InGaZnO4 in the amorphous phase, H atom (neighbours In at 1.81 Å (which has 4 O), In at 1.98 Å (3 O); nearest O at 2.94 and 3.11 Å) at an O vacancy holding one H (charge 0; as H on metal; the missing O was bonded to 2 In and 1 Zn; nearest metals In at 1.9 Å, In at 2.2 Å, Zn at 2.4 Å, Ga at 3.4 Å and Ga at 3.6 Å)
functional: LAK on r²SCAN geometries
remark: not checked against measurements; a learned potential made the glass; it may ionize in a larger cell; this form is never the stable one in HSE06
one-third of the trace of the ¹H hyperfine tensor: 26.4 MHz
¹H A-tensor principal value (smallest by absolute value): 17.6 MHz
middle eigenvalue of the ¹H hyperfine matrix (ordered by magnitude): 18.4 MHz
largest-magnitude eigenvalue of the ¹H hyperfine matrix: 43.3 MHz

amorphous 1:3:6 indium-gallium-zinc oxide, H atom (neighbours Ga at 1.58 Å (which has 3 O), Zn at 2.02 Å (3 O), Zn at 2.12 Å (4 O); nearest O at 2.38 and 2.72 Å) at an O vacancy holding one H (charge 0; as H on metal; the missing O was bonded to 1 Ga and 3 Zn; nearest metals Ga at 1.8 Å, Zn at 2.0 Å, Zn at 2.0 Å, Zn at 2.6 Å and In at 3.3 Å)
functional: LAK on r²SCAN geometries
remark: not checked against measurements; a learned potential made the glass; this form is never the stable one in HSE06
one-third of the trace of the ¹H hyperfine tensor: 2.4 MHz
¹H A-tensor principal value (smallest by absolute value): 1.3 MHz
middle eigenvalue of the ¹H hyperfine matrix (ordered by magnitude): 1.5 MHz
largest-magnitude eigenvalue of the ¹H hyperfine matrix: 4.5 MHz

a-Ga-Zn-O (cation ratio Ga:Zn = 1:1), H atom (neighbours Zn at 1.67 Å (which has 3 O), Zn at 1.90 Å (4 O); nearest O at 2.24 and 2.54 Å) at interstitial H (charge 0; as H on metal; nearest metals Zn at 1.7 Å, Zn at 1.9 Å, Ga at 3.1 Å, Zn at 3.4 Å and Ga at 3.6 Å)
functional: HSE06 on r²SCAN geometries
remark: a learned potential made the glass; the structure isn't a minimum in HSE06; this form is never the stable one in HSE06
one-third of the trace of the ¹H hyperfine tensor: 809 MHz
¹H A-tensor principal value (smallest by absolute value): 806 MHz
middle eigenvalue of the ¹H hyperfine matrix (ordered by magnitude): 807 MHz
largest-magnitude eigenvalue of the ¹H hyperfine matrix: 815 MHz

a-Ga-Zn-O (cation ratio Ga:Zn = 5:1), H atom (nearest O at 0.989 and 2.92 Å; its O has Ga at 1.90 Å (which has 5 O), Ga at 1.96 Å (4 O)) at an O vacancy holding two H (charge +1; as one H on metal and a hydroxyl; the missing O was bonded to 3 Ga; nearest metals Ga at 1.8 Å, Ga at 1.9 Å, Ga at 2.3 Å, Zn at 2.8 Å and Ga at 3.0 Å)
functional: HSE06 on r²SCAN geometries
remark: not checked against measurements; a learned potential made the glass; this form is never the stable one in HSE06
one-third of the trace of the ¹H hyperfine tensor: -14.7 MHz
¹H A-tensor principal value (smallest by absolute value): 29.9 MHz
middle eigenvalue of the ¹H hyperfine matrix (ordered by magnitude): -35.0 MHz
largest-magnitude eigenvalue of the ¹H hyperfine matrix: -38.9 MHz

amorphous Ga2O3, H atom (neighbours Ga at 1.69 Å (which has 4 O), Ga at 1.72 Å (3 O); nearest O at 2.54 and 2.59 Å) at an O vacancy holding one H (charge 0; as H on metal; the missing O was bonded to 3 Ga; nearest metals Ga at 1.6 Å, Ga at 2.0 Å, Ga at 2.1 Å, Ga at 3.3 Å and Ga at 3.4 Å)
functional: LAK on r²SCAN geometries
remark: not checked against measurements; a learned potential made the glass; this form is never the stable one in HSE06
one-third of the trace of the ¹H hyperfine tensor: 97 MHz
¹H A-tensor principal value (smallest by absolute value): 84.0 MHz
middle eigenvalue of the ¹H hyperfine matrix (ordered by magnitude): 87.0 MHz
largest-magnitude eigenvalue of the ¹H hyperfine matrix: 120 MHz

amorphous 1:3:2 indium-gallium-zinc oxide, H atom (neighbours Ga at 1.68 Å (which has 3 O), Ga at 1.74 Å (3 O); nearest O at 2.66 and 2.72 Å) at an O vacancy holding one H (charge 0; as H on metal; the missing O was bonded to 3 Ga; nearest metals Ga at 1.9 Å, Ga at 1.9 Å, Ga at 2.0 Å, Ga at 3.3 Å and Ga at 3.3 Å)
functional: DFT (r2SCAN)
remark: not checked against measurements; a learned potential made the glass; it may ionize in a larger cell; this form is never the stable one in HSE06
one-third of the trace of the ¹H hyperfine tensor: 31.4 MHz
¹H A-tensor principal value (smallest by absolute value): 19.2 MHz
middle eigenvalue of the ¹H hyperfine matrix (ordered by magnitude): 21.5 MHz
largest-magnitude eigenvalue of the ¹H hyperfine matrix: 53.6 MHz

amorphous 4:1:1 indium-gallium-zinc oxide, H that isn't a hydroxyl's at an O vacancy holding one H (charge 0; with one electron trapped on metals)
functional: LAK on r²SCAN geometries
remark: not checked against measurements; a learned potential made the glass; such forms are almost never the stable ones; most sites may ionize in a larger cell; some sites aren't minima in HSE06; some sites ionize in HSE06
A_iso(¹H) (avg. of 7 sites): 32 MHz
minimum isotropic ¹H hyperfine coupling constant over 7 sites: 7 MHz
highest ¹H isotropic hyperfine coupling A_iso among 7 sites: 89 MHz
SD (1σ) of ¹H a_iso over 7 sites: 30 MHz